DFT results

| crystal | symmetry | system | theory | remark | result |
|---|---|---|---|---|---|
| non-crystalline Al2O3 with 7.2 surface OH groups per square nanometer | - | reaction C3H9OSi* + H* → C3H10OSi at a full inhibitor layer of chlorotrimethylsilane (bound by SiMe3Cl + H* → SiC3H9* + HCl; 2.7 per nm²), surface cell area 1.11 nm² | transition-state theory on optB88-vdW//r2SCAN+rVV10 | r2SCAN+rVV10 missed its lab check on layers' densities and losses; one patch of a glass that a learned potential made; the slab has a lower form | lg(r_net / s⁻¹) per site, competing pathways excluded, T = 150 °C 3.7; lg(r_net / s⁻¹) per site, competing pathways excluded, T = 250 °C 6.6; lg(r_net / s⁻¹) per site, competing pathways excluded, T = 350 °C 8.6; lg(r_net / s⁻¹) per site, competing pathways excluded, T = 450 °C 9.9 |
| interstitial Zn in phosphosilicate glass, one P to every eight Si | - | q = +2, midgap Fermi level, mean over the most stable site in each supercell | PBEsol on r2SCAN geometries | not checked against measurements; the glass is a bond-switching model | solution energy relative to bulk Zn 2.24 eV; solution energy relative to an isolated Zn atom 0.66 eV |
| the reaction BH2N(C(CH3)(NCH(CH3)2))(CH(CH3)2)* → BHN(C(CH3)(NCH(CH3)2))(CH(CH3)2)* + H* on Co(0001) | - | - | RPBE//rev-vdW-DF2 | the reactant is unbound in this method, so this means little | activation energy from the adsorbed reactant 0.87 eV |
| intermetallic NiAl | Pm-3m | step (edge ∥ [011]) on the (100) surface (Al termination), unreconstructed, one layer high, from the vicinal (3 -1 1) surface with terraces 6.1 Å wide, third lowest-energy edge termination in PBEsol at midway chemical potentials, whose least coordinated atom is Al with 4 neighbours, with 1 more Al atom per period than the crystal and its terraces would have, for the Al atom with 8 neighbours within 2.98 Å | DFT-PBEsol | - | outward relaxation perpendicular to the vicinal surface relative to the bulk-terminated position -0.02 angstrom; mean signed deviation of bond lengths from their bulk values -0.5 % |
| reaction Ru(NH2)2(g) + e⁻ → Ru(NH2)(g) + NH2⁺(g) + 2e⁻ | - | - | PBE0-D3(BJ)//ωB97X-D3(BJ) | not checked against measurements; a ground state's spin is unsure | 0 K thermochemical limit for the reaction 14.20 eV |
| the gas-phase reaction ZrCl(OH)3 → ZrCl(OH)2 + OH | - | - | a collision-limit estimate on r2SCAN-D4//PBE0-D3(BJ) | not checked against measurements | log10 of an upper bound on the high-pressure rate constant in s⁻¹ at 200 °C -39.1; log10 of an upper bound on the high-pressure rate constant in s⁻¹ at 300 °C -29.3; log10 of an upper bound on the high-pressure rate constant in s⁻¹ at 400 °C -22.5 |
| zinc-blende-type ZnO alloyed with Li and B at cation fractions of 16.7% and 16.7%, respectively | - | fully relaxed, single Zn32Li8B8O48 SQS | HSE06 on r2SCAN+rVV10 geometries | this method missed its lab check | calculated band-gap energy (counting any defect levels) 3.12 eV |
| sodium in place of an tantalum atom in amorphous Ru37Ta37N26 | - | avg. over sites | DFT (r2SCAN) | a learned potential made the glass | Na Bader charge 0.82 e; volume enclosed by the zero-flux surfaces around Na 7.8 Å3; magnetic moment of Na 0.0 μB; NN distance around Na 2.20 angstrom |
| bare, unpassivated NiSi(010) (space group No. 62, Pnma setting, b shortest) | - | C atom (in C2H5; bonded to 3 H and C; one of 2 alike) of reacted GaEt3 (split into C2H5Ga (on Ni) and 2 × C2H5 (on Si)), 0.89 nm⁻² coverage | RPBE ΔSCF on r2SCAN+rVV10 geometries | not checked against measurements; the thin slab distorts; the surface is metastable, as it has a lower form; other products may be lower | ΔE_B(C 1s) relative to C bonded to 3 H and C in GaEt3(g), after adding the adsorbate-free surface's work function Φ -1.31 eV |
| wurtzite AlN | P63mc | Ti on Al's site next to interstitial H, in its lowest form at each charge | hybrid DFT (HSE06) | the pair may not be bound; not checked against measurements | algebraically smallest eigenvalue of P_ij, the elastic dipole tensor, in the +2 charge state with E_F at the valence-band edge (positive if the crystal expands) -0.8 eV; elastic dipole tensor, middle principal component, q = +2, E_F at VBM, positive if the defect expands the lattice 3.8 eV; largest principal value of the elastic dipole tensor in charge state +2 with the Fermi level at the VBM (positive for lattice expansion) 17.9 eV |
| Ge–Ge bond scission by HF2⁻ in water for the germanium model cluster GeH2(OH)–GeH3 | - | 3 additional explicit waters, etchant concentration 1 mol/L, associative mechanism, alternative to the lowest-energy path located | LC-ωPBE-D3(BJ)/SMD//B3LYP-D4 | this method missed its lab check; ωB97M-V's barriers for Ge and SiGe are far above those from measured etch rates | ΔG‡ at 25 °C (maximum rise in G from the reactants or any prior minimum) 144.1 kJ mol⁻¹ |
| gaseous WF4 | - | name: tungsten tetrafluoride | ωB97M-V//ωB97X-D3(BJ) | not checked against measurements; spin-contaminated | anion VDE 2.45 eV |
| one N atom replacing one O atom in amorphous In-Zn oxide (In:Zn atomic ratio 2:1) | - | O site with original O–In bond lengths of 2.07, 2.15, 2.23 and 2.52 Å, E_F at the CBM, referenced to ½N2 and ½O2 | DD-PBE0 | a learned potential made the glass; not checked against measurements, and a related check on crystals missed; one site in one model | E_form, charge state +1 4.85 eV; E_form, charge state -1 3.94 eV |
| H-terminated Si(100)-(2×1) (one H per dimer atom) | - | band of the antisymmetric C-H stretch of CH3 bonded to C (2 modes per cell) at the reacting site after the step Si-H* + Hf(NEtMe)4 → Si-NEtMe* + HfH(NEtMe)3, 1.2 nm² surface cell | rev-vdW-DF2 | the product may have lower forms | mean length of the bonds involved in the stretch 1.102 angstrom |
| amorphous InGaZnO4 | - | O atom (bonded to 1 In and 2 Ga at 1.83 to 2.13 Å), defect-free, quenched sample 7 | r2SCAN with semicore states | such values missed their lab check; a learned potential made the glass | ¹⁷O quadrupole coupling constant (C_Q) 5.19 MHz |
| a-Ga-Zn-O (cation ratio Ga:Zn = 5:1) | - | O atom (of a hydroxyl; neighbours Ga at 1.88 Å (which has 4 O), Ga at 1.99 Å (5 O); H at 0.974 Å; 0.97 Å from the defect) at an O vacancy holding two H (charge +2; as one H on metal and a hydroxyl; the missing O was bonded to 3 Ga; nearest metals Ga at 1.8 Å, Ga at 1.9 Å, Ga at 2.2 Å, Ga at 3.4 Å and Ga at 3.7 Å) | r2SCAN ΔSCF | a learned potential made the glass; without the cell's charged background, about 0.2 eV higher per unit of positive charge | E_B(O 1s) − ⟨E_B(O 1s, defect-free film)⟩ 1.66 eV |
| Ru(0001) with adsorbed CHCCHCCH | - | - | r2SCAN+rVV10//rev-vdW-DF2 | the same calculation in rev-vdW-DF2 missed its lab check | formation energy relative to CH4(g) and H2(g) 4.96 eV |
| MoP (molybdenum phosphide) | P-6m2 | free-standing (0001) nanofilm (thickness 0.48 nm), 3 atomic layers, symmetric Mo termination | RPBE on rescaled r2SCAN geometries | this method missed its lab check on elements' work functions | electron work function 4.19 eV |
| bare (110)-oriented tungsten surface | - | N atom (in C2H6N; bonded to 2 C, and to 2 W of the surface) of the adsorbed product of the step Ti(NMe2)4 → Ti(NMe2)3* + NMe2*, 0.88 nm⁻² coverage | PBEsol ΔSCF on r2SCAN+rVV10 geometries | its lab check passed, but had no case like this; the product may have lower forms | binding energy E_b of the nitrogen 1s level with respect to the Fermi energy after calibration to one experimental line 398.83 eV |
| wurtzite AlN with Gd on 4.17% of the cation sites | - | stress-free, one quasi-random Al46Gd2N48 cell | DFT (r2SCAN) | not checked against measurements | unit-cell parameter a 3.138 angstrom; cell length c 5.017 angstrom |
| clean Si(001)-(2×1) surface with As as the topmost atomic layer | - | neutral Ge atom on Si's site, 2.36 nm² supercell | RPBE//r2SCAN+rVV10 | r2SCAN+rVV10 missed its lab check | segregation energy from layer 9 to layer 2, negative if favorable -0.05 eV; segregation energy from the ninth to the third atomic layer (between the dimer rows), negative if favourable -0.07 eV; E_seg(9→3), site below a dimer row, negative = favourable 0.06 eV; ΔE_seg (L9 → L4, trough site between dimer rows), <0 favourable -0.06 eV; E_seg(9→4), site below a dimer row, negative = favourable 0.05 eV; energy change on moving the atom from the ninth to the sixth layer 0.00 eV |
| single Na atom inserted into an organosilicate glass network (SiCOH) with a 2:3 ratio of methyl groups to Si atoms | - | q = +1, midgap Fermi level, mean over the most stable site in each supercell | HSE06 on r2SCAN geometries | not checked against measurements; the glass is a bond-switching model | solution energy relative to an isolated Na atom -2.54 eV |
| bare (110)-oriented tantalum surface | - | ordered monolayer of the thiol C12H26S (R-SH → RS* + ½ H2, R = dodecyl), 4.35 molecules/nm², 1 per cell | rev-vdW-DF2 | not checked against measurements | average reaction energy per adsorbate (uncoated surface and gas as reference, negative = favourable) -3.68 eV; grafting energy per unit area from the vapour onto the ungrafted surface (negative = favourable) -16.0 eV/nm²; work function Φ of the uncoated substrate 4.98 eV |
| amorphous form of In2O3 | - | In atom (bonded to 6 O; to 5 O without the defect; 3.42 Å from the defect) at interstitial H (charge -1; as H on metal; nearest metals In at 1.7 Å, In at 2.0 Å, In at 3.0 Å, In at 3.1 Å and In at 3.1 Å) | LAK on r2SCAN geometries | such values missed their lab check, which had only other elements; a learned potential made the glass; usually not the lowest form at this charge; includes a lasting rearrangement of the glass | ¹¹⁵In nuclear quadrupole coupling constant (C_Q) 213 MHz |